Calculated properties

Crystal & Space group & Theory & Computed electronic band gap [eV] \\
\hline
ordered AgAu2Ga1.5Al1.5O6 & C2/m & HSE06 & 1.92 \\
Na3Sc2V3O12 garnet & - & r2SCAN+U & 3.63 \\